Computed values

With DFT-PBEsol, we obtain for the (001) rock-salt tin antimonide surface in Fm-3m (15.5 Å thick film) (remark: doubtful) an average DOS within approximately ±0.2 eV of the Fermi level of 0.554 states/eV per atom.
Calculations on Fe3Co3LiSiGe3 in R3m with PET-OMat-S (machine-learned potential) yield an elastic constant C44 of 55.87 GPa, an ω_max(Γ) of the simulation cell of 494.1 cm^-1, an energy relative to the composition-weighted average of LiCo3Fe3Ge4 and LiCo3Fe3Si4 in their R3m forms of -3.39 meV per atom, a Poisson's ratio ν_H in the Hill approximation of 0.284, a speed of sound (longitudinal, polycrystalline) of 5.815 km/s and a transverse sound velocity v_t of the polycrystalline aggregate of 3.192 km/s.
Calculations on ordered V3Sn0.5Si0.5 in Pm-3 with DFT-r2SCAN yield a theoretical E_gap of 0.00 eV.
With DFT-r2SCAN, we obtain for VSe2 in P-3m1 (remark: not the ground state) an average DOS within approximately ±0.2 eV of the Fermi level of 0.423 states/eV per atom, an average v_F of 2.596 10⁵ m/s, a spin polarisation near the Fermi level of 49.58 % and a largest single-site spin moment (m_max) of 1.157 μ_B.
With revPBE, we obtain for SnCuPF in P4/mmm an average DOS within approximately ±0.4 eV of the Fermi level of 0.149 states/eV per atom.
Calculations on the (001) NiCoGeSi surface in P21 (9.1 Å thick film) with DFT-PBEsol yield a workfunction of 4.54 eV.
Calculations on the (110) Mo3W2Ta2 surface in C2/m (13.1 Å thick film) with DFT-r2SCAN yield a theoretical E_gap of 0.00 eV.
With DFT-PBE, we obtain for B3PN2 in Cmc21 a low-frequency dielectric constant of 8.4.
Calculations on In substituting for Sn (site 2 of 5) in NaSn2 in C2/m (1 in 16) with DFT-r2SCAN (remark: doubtful: it includes the strain energy of another functional's geometry) yield a ΔE_sub of 0.06 eV.
Calculations on Ta10NbV in C2/m with DFT-PBE yield an average DOS within approximately ±0.4 eV of the Fermi level of 1.336 states/eV per atom.
Calculations on a substitutional Cl impurity at the Se site in BiSb3SeTe5 in R3m (1/4 substitution) with PBE+D3(BJ) yield a ΔE_sub of -0.19 eV.
Calculations on neutral C in an interstitial position in ZnPd in R-3m (supercell of 32 atoms, under palladium-rich conditions) with DFT-PBE (remark: doubtful: it includes the strain energy of another functional's geometry) yield a formation energy E_f of 3.51 eV.
With DFT-PBE, we obtain for neutral Se on the Ga site in a sheet of gallium monoselenide (supercell of 64 atoms) a net magnetic moment of the simulation cell (spin only) of 1 μ_B and a largest single-site spin moment (m_max) of 0.241 μ_B.
Calculations on the (110) surface of VNbC2 in P4/mmm (6.5 Å film) with DFT-PBE yield a workfunction of 3.75 eV.
Calculations on a 2D form of 4H-stannic sulfide in P63mc (1-layer slab) with PBE+D3(BJ) yield a cleavage energy of 0.32 J/m2.
With PW91, we obtain for the (11-20) GeSi5 surface in P3m1 (7.8 Å slab, dangling bonds saturated with H) (remark: doubtful: it includes the strain energy of another functional's geometry) an E_surf with the bulk solid and H2 molecules as reference states of 0.105 J/m2.
Calculations on a neutral S vacancy defect in silver bismuth sulphide in R-3m (supercell of 28 atoms) with DFT-PBE yield an average nearest-neighbor outward relaxation at the defect site of -0.199 Å and a displacement d_max of the most displaced host atom of 0.546 Å.
With MACE-MPA-0 (machine-learned potential), we obtain for the (010) NiPtGe2 surface in P21/m (5.4 Å thick film) a surface energy per unit area of 1.15 J/m2.
With revTPSS, we obtain for a neutral S-on-Se antisite in Cd3S2Se in Imm2 (30-atom cell, from the pure elements) (remark: doubtful: it includes the strain energy of another functional's geometry) a formation energy E_f of -0.06 eV.
With DFT-PBE, we obtain for the (100) ordered Ta0.5Nb0.5N surface in Imm2 (4.4 Å thick film) a workfunction of 4.00 eV.
Calculations on the (100) Hf3Si2 surface in P4/mbm (7.0 Å thick film) with DFT-PBEsol yield an average DOS within approximately ±0.2 eV of the Fermi level of 1.073 states/eV per atom.
Calculations on GaInSb2 in P3m1 with MACE-MPA-0 (machine-learned potential) yield a volume of 32.9 Å3/atom.
Calculations on orthorhombic ruthenium diboride with DFT-r2SCAN yield an average DOS within approximately ±0.2 eV of the Fermi level of 0.189 states/eV per atom.
Calculations on a substitutional Rb impurity at the Cs site in ordered Cs0.25K0.75Cl in C2/m (1/4 substitution) with PBE+D3(BJ) (remark: doubtful: it includes the strain energy of another functional's geometry) yield a ΔE_sub of -0.04 eV.